Computed values

Crystal  Space group  Functional  Result
sibirskite (CaBO<sub>2</sub>(OH))  -  r2SCAN  ΔH<sub>f</sub> -2.58 eV atom⁻¹
Ba<sub>5</sub>Bi<sub>2</sub>Te<sub>2</sub>S<sub>6</sub>  P-3m1, no. 164  AMSET (on r2SCAN's bands)  electron mobility (μ<sub>e</sub>) of the cell's absorber 186.7 cm²/Vs; hole mobility μ<sub>p</sub> in the solar cell 41.0 cm²/Vs
CdIn2SiAs4  I-42m  r2SCAN  ΔH<sub>f</sub> -0.29 eV atom⁻¹
AgVI<sub>3</sub>  Pnma, no. 62  r2SCAN  cell volume per atom 34.3 Å3/atom